Simulation summary

| compound | space group | system | method | electron affinity [eV] | measured |
|---|---|---|---|---|---|
| Cu3Ta7O19 | P63/m | (0001) surface, ending in half a plane of O over O, from the bulk band edges | hybrid DFT (HSE06) | 6.2 | - |
| AuInSe2 | I-42m | (103) surface, ending in Se over In, from the bulk band edges | hybrid DFT (HSE06) | 4.0 | - |
| Rh2O3(II)-type Fe2O3 | Pbcn | (101) surface, ending in O over Fe, from the bulk band edges | r²SCAN+U | 4.4 | Fe2O3 (α, R-3c): electron affinity = 4.5 eV |
| Ca4TiN4 | P-1 | (101) surface, ending in Ca over CaN, from the bulk band edges | DFT (r2SCAN) | 0.1 | - |